At the SevenNet-l3i5 (machine-learned potential) level, ZrPtSi (P-62m) shows a lowest Γ-point phonon frequency excluding acoustic modes (imaginary reported as negative) of 73.31 cm^-1.

According to HSE06, Pb<sub>3</sub>MgO (No. 221) has a lowest Γ-point phonon frequency excluding acoustic modes (imaginary reported as negative) of -49.43 cm^-1.

According to SevenNet-l3i5 (machine-learned potential), Hf<sub>4</sub>Cr<sub>2</sub>IrRh (No. 123) has a lowest Γ-point phonon frequency excluding acoustic modes (imaginary reported as negative) of 33.98 cm^-1.

At the MACE-MPA-0 (machine-learned potential) level, Sc2Rh4CdAl (P4/mmm) shows a lowest Γ-point phonon frequency excluding acoustic modes (imaginary reported as negative) of 114.3 cm^-1.

At the PET-OMat-S (machine-learned potential) level, HfZr4Zn (P4/mmm) shows a lowest Γ-point phonon frequency excluding acoustic modes (imaginary reported as negative) of 61.40 cm^-1.

At the HSEsol level, Cr<sub>6</sub>InP (No. 200) shows a lowest Γ-point phonon frequency excluding acoustic modes (imaginary reported as negative) of 160.3 cm^-1.

According to PBEsol, ordered Sn<sub>0.5</sub>Si<sub>0.5</sub>O<sub>2</sub> (No. 65) has a lowest Γ-point phonon frequency excluding acoustic modes (imaginary reported as negative) of 135.0 cm^-1, a mean electronic dielectric constant ε<sub>∞</sub> of 4.080 and a directionally averaged long-wavelength refractive index of 2.020.

At the SevenNet-l3i5 (machine-learned potential) level, Sr<sub>3</sub>In<sub>2</sub>Cu<sub>2</sub>O<sub>5</sub>Se<sub>2</sub> (No. 139) shows a lowest Γ-point phonon frequency excluding acoustic modes (imaginary reported as negative) of -105.0 cm^-1.

According to MACE-MPA-0 (machine-learned potential), Pb<sub>2</sub>YNbO<sub>6</sub> (No. 12) has a lowest Γ-point phonon frequency excluding acoustic modes (imaginary reported as negative) of -49.53 cm^-1.

At the MACE-MPA-0+D3(BJ) (machine-learned potential) level, SrBi<sub>2</sub>HfO<sub>6</sub> (No. 146) shows a lowest Γ-point phonon frequency excluding acoustic modes (imaginary reported as negative) of 75.95 cm^-1.

According to SevenNet-l3i5 (machine-learned potential), Ca2Ti2O5 (P4/mmm) has a lowest Γ-point phonon frequency excluding acoustic modes (imaginary reported as negative) of -71.84 cm^-1.

According to SevenNet-0 (machine-learned potential), Co<sub>3</sub>Ru<sub>4</sub>Cu<sub>5</sub> (No. 156) has a lowest Γ-point phonon frequency excluding acoustic modes (imaginary reported as negative) of 19.77 cm^-1.

At the MACE-MPA-0 (machine-learned potential) level, CrTi<sub>2</sub>NbN<sub>4</sub> (No. 12) shows a lowest Γ-point phonon frequency excluding acoustic modes (imaginary reported as negative) of 101.5 cm^-1.

According to HSE06, Cu<sub>2</sub>In<sub>2</sub>SnSb (No. 160) has a lowest Γ-point phonon frequency excluding acoustic modes (imaginary reported as negative) of 59.73 cm^-1.

At the PET-OMat-S (machine-learned potential) level, InHf<sub>3</sub>Bi<sub>5</sub> (No. 191) shows a lowest Γ-point phonon frequency excluding acoustic modes (imaginary reported as negative) of -63.92 cm^-1.

According to rVV10, C<sub>8</sub>H<sub>12</sub>N<sub>4</sub> (No. 2) (at 0.5 GPa) has a lowest Γ-point phonon frequency excluding acoustic modes (imaginary reported as negative) of 79.78 cm^-1.

According to r²SCAN, LuNi6Se8 (Fm-3m) has a lowest Γ-point phonon frequency excluding acoustic modes (imaginary reported as negative) of 50.57 cm^-1.

According to PET-MAD-S 1.6 (machine-learned potential), Ca<sub>3</sub>In<sub>4</sub>Al<sub>2</sub> (No. 12) has a lowest Γ-point phonon frequency excluding acoustic modes (imaginary reported as negative) of 43.10 cm^-1.

At the PET-OMat-S (machine-learned potential) level, Nb5Pb (Cmmm) shows a lowest Γ-point phonon frequency excluding acoustic modes (imaginary reported as negative) of 79.86 cm^-1.

According to PBEsol, NbVO<sub>4</sub> (No. 31) has a lowest Γ-point phonon frequency excluding acoustic modes (imaginary reported as negative) of 38.27 cm^-1.

At the MACE-MPA-0 (machine-learned potential) level, Li<sub>2</sub>HfSSe<sub>2</sub> (No. 12) shows a lowest Γ-point phonon frequency excluding acoustic modes (imaginary reported as negative) of -108.3 cm^-1.

According to r2SCAN+D3(BJ)-ATM, C<sub>6</sub>H<sub>4</sub>F<sub>4</sub>Br<sub>2</sub>As<sub>2</sub> (No. 2) has a lowest Γ-point phonon frequency excluding acoustic modes (imaginary reported as negative) of 28.51 cm^-1, a mean electronic dielectric constant ε<sub>∞</sub> of 2.982 and a directionally averaged long-wavelength refractive index of 1.727.

At the PBEsol level, LiAg2NbSe4 (P-42m) shows a lowest Γ-point phonon frequency excluding acoustic modes (imaginary reported as negative) of 43.26 cm^-1, a mean electronic dielectric constant ε<sub>∞</sub> of 5.090 and a directionally averaged long-wavelength refractive index of 2.256.

At the PBEsol level, Hf<sub>4</sub>Fe<sub>3</sub>Pt (No. 123) shows a lowest Γ-point phonon frequency excluding acoustic modes (imaginary reported as negative) of 41.97 cm^-1.

According to BEEF-vdW, Cu<sub>2</sub>RhAl<sub>3</sub> (No. 123) has a lowest Γ-point phonon frequency excluding acoustic modes (imaginary reported as negative) of 110.0 cm^-1.

According to PET-MAD-S 1.6 (machine-learned potential), ordered Hf<sub>0.5</sub>Zr<sub>0.5</sub>As<sub>0.5</sub>P<sub>0.5</sub> (No. 187) has a lowest Γ-point phonon frequency excluding acoustic modes (imaginary reported as negative) of 83.51 cm^-1.

At the MACE-MPA-0 (machine-learned potential) level, Hf<sub>4</sub>AuCdC<sub>2</sub> (No. 187) shows a lowest Γ-point phonon frequency excluding acoustic modes (imaginary reported as negative) of 35.42 cm^-1.

According to PBEsol, LaAg2SbO2Se2 (P4mm) has a lowest Γ-point phonon frequency excluding acoustic modes (imaginary reported as negative) of -96.23 cm^-1.

According to MACE-MPA-0+D3(BJ) (machine-learned potential), C<sub>2</sub>H<sub>6</sub>Hg<sub>2</sub>O<sub>6</sub>S<sub>2</sub> (No. 15) (at 3 GPa) has a lowest Γ-point phonon frequency excluding acoustic modes (imaginary reported as negative) of 29.35 cm^-1.

According to PBEsol, Pt<sub>3</sub>Se<sub>2</sub> (No. 155) has a lowest Γ-point phonon frequency excluding acoustic modes (imaginary reported as negative) of 100.6 cm^-1.

At the rVV10 level, C4H12Br4CuN2 (C2/c) (at 9 GPa) (remark: doubtful: the cell isn't fully relaxed) shows a lowest Γ-point phonon frequency excluding acoustic modes (imaginary reported as negative) of 41.25 cm^-1.

According to MACE-MPA-0 (machine-learned potential), Hf<sub>3</sub>Sc<sub>2</sub>In<sub>3</sub> (No. 71) has a lowest Γ-point phonon frequency excluding acoustic modes (imaginary reported as negative) of 68.28 cm^-1.